The (010) surface of HfZrTiN<sub>3</sub> (hafnium zirconium titanium nitride) (space group Imm2, orthorhombic) (8.9 Å film) was studied in DFT-PBEsol, where its work function equals 2.41 eV.
Within rVV10, the (010) surface of In2GaAsSb2 (space group Imm2) (6.7 Å film) is found to have a work function of 4.77 eV.
Within DFT-PBE, the (001) surface of IrO<sub>2</sub> (iridium oxide) (space group P4<sub>2</sub>/mnm, tetragonal) (7.9 Å film) is found to have a work function of 4.82 eV.
Within DFT-r2SCAN, the (001) surface of TaAg (space group P4/nmm) (18.1 Å film) is found to have a work function of 4.66 eV.